Crystal, Symmetry, Case, Method, μ(Au) [μB], Relaxation volume [Å³], Minimum Au-Ti distance [Å], Minimum Au-Si distance [Å]
hexagonal pentatitanium trisilicide (Ti5Si3), #193, "one excess Au atom, having taken the site of one Si, which it pushed off", r2SCAN, 0, 18.6, 2.68, 2.96